Simulation summary

| formula | symmetry | system | functional | result |
|---|---|---|---|---|
| ZrTa3Al2 | Fmm2 | - | WC | DOS within ~0.2 eV of E_F 0.500 states/eV per atom |
| rhombohedral ClCsHRb | R3m, no. 160 | +1.6% biaxial strain in the (0001) plane | LDA | volume per atom 31.6 Å³/atom |